First-principles data

Within hybrid DFT (HSE06), a nearest-neighbor Li_Mg–Ga_Mg pair in periclase (MgO) (charge -1, spin 1/2, about C2v symmetry, nucleus: Li with 6 O at 2.10 to 2.21 Å, part of the defect, 2.9 Å from the atom with the most spin) (remark: this charge is never the stable one) is found to have an a_iso(⁷Li) of 0.85 MHz, an anisotropic ⁷Li hyperfine constant b (A∥ = a + 2b) of 0.54 MHz, a C_Q(⁷Li) of -0.04 MHz and a Voronoi atomic spin population ρ of 0.001 electrons.